Simulation summary

* clean (0001) surface of ruthenium, C atom (bonded to 3 H and C; one of 2 alike) of intact adsorbed SiMe3(NEt2), surface coverage 0.99 nm⁻²: PBEsol ΔSCF on r²SCAN+rVV10 geometries (remark: not checked against measurements; the hole is probably overscreened in this small cell; a charge-transfer final state, so the main line may lie higher) core-level C 1s binding-energy shift (relative to C bonded to 3 H and C in gaseous SiMe3(NEt2), after adding the adsorbate-free surface's work function) 0.20 eV
* α-cristobalite SiO2(101) with 4.9 single silanols per nm², C atom (in a molecule with no bond to the surface; bonded to 3 H and N; one of 6 alike) of intact adsorbed ZrCp(NMe2)3, coverage 0.61 per nm²: HSE06 ΔSCF on r²SCAN+rVV10 geometries (remark: not checked against measurements; at best metastable, as a reacted form is lower) shift in C 1s binding energy from that of C bonded to 3 H and N in tris(dimethylamido)cyclopentadienylzirconium vapour 0.08 eV